Computed values

The (100) surface of SrO₂ [Immm, no. 71] (thickness t = 10.5 Å) was studied in HISS, where its electron affinity equals 0.73 eV.
GaInAl₃Pt [I2₁2₁2₁, no. 24] was studied in DFT-PBEsol, where its volume equals 18.8 Å³ per atom.